Simulation summary

the reaction NH3* → NH2* + H* on Rh(111) precovered with 1.9 (MeCp) per nm² (1.57 nm² cell) was studied in optB88-vdW//rev-vdW-DF2 (remark: not checked against measurements), where its reaction energy with each species adsorbed separately equals 0.12 eV. Within optB88-vdW//rev-vdW-DF2, the splitting of surface-bound CH3OH into surface-bound CH2OH and one hydrogen adatom on iridium (211) precovered with methylcyclopentadienyl at an areal density of 1.6 nm⁻² (surface cell area 1.82 nm²) (remark: not checked against measurements) is found to have a reaction energy with each species adsorbed separately of -0.57 eV. Within RPBE//r²SCAN+rVV10, the reaction O-InMe2* + MeNH2 → O-InMe(NHMe)* + CH4 (co-reactant's ligand exchange; following O-H* + InMe3 → O-InMe2* + CH4; the grafted In is bonded to one O and one OH of the surface) on hydroxylated α-cristobalite SiO2(101) (single silanols, 4.9 OH/nm²) (1.63 nm² supercell) (remark: not checked against measurements) is found to have an E_rxn at the preferred site among those considered (non-interacting reactants to non-interacting products) of -0.42 eV. Within rev-vdW-DF2, the reaction Al(acac)(CH3)2* → Al(acac)(CH3)* + CH3* on Ru(10-11) (acac: acetylacetonate) (remark: this method puts whole depositions too far uphill) is found to have a reaction energy with each species adsorbed separately of -0.61 eV.